Calculated properties

An inhibitor layer of (3-aminopropyl)triethoxysilane (bound by APTES + OH* → SiC9H22NO3* + H2O) on a-Al2O3 slab with 7.2 surface OH per nm² (simulation cell cross-section 1.11 nm²) was studied in HSE06-D3(BJ)//r2SCAN+rVV10 (remark: r2SCAN+rVV10 missed its lab check on layers' densities and losses; another form of the layer is likelier; one patch of a glass that a learned potential made; some protons have moved; the full layer is unfavourable at 200 °C and 100 Pa; the slab has a lower form), where its incremental reaction energy per molecule from 1.8 to 2.7 molecules per nm² equals -0.24 eV and its incremental reaction energy per molecule from 2.7 to 3.6 molecules per nm² equals 1.58 eV.
Within RPBE//r2SCAN+rVV10, an inhibitor layer of bis(dimethylamino)dimethylsilane (bound by SiMe2(NMe2)2 → SiC6H17N2* + ½ H2) on clean Ru(0001) surface (simulation cell cross-section 1.57 nm²) (remark: r2SCAN+rVV10 missed its lab check on layers' densities and losses) is found to have an incremental reaction energy per molecule from 0 to 0.6 molecules per nm² of 0.79 eV, an incremental reaction energy per molecule from 0.6 to 1.3 molecules per nm² of 1.80 eV, an incremental reaction energy per molecule from 1.3 to 1.9 molecules per nm² of 1.59 eV and an incremental reaction energy per molecule from 1.9 to 2.5 molecules per nm² of 3.45 eV.